Computed values

Compound, Symmetry, Method, Result
NiGeSb, "P2_1/c, #14", r2SCAN+rVV10, calculated E_gap 0.00 eV
α-Al4SiC4, -, r2SCAN+rVV10, net magnetic moment μ 0.00 Bohr magnetons per atom
ordered In0.75Ga0.25Bi(100) surface, "P-43m, #215", r2SCAN+rVV10, electron work function 4.24 eV
VLa3O6, "Cmc2_1, #36", r2SCAN+U, average volume per atom 16.0 Å3/atom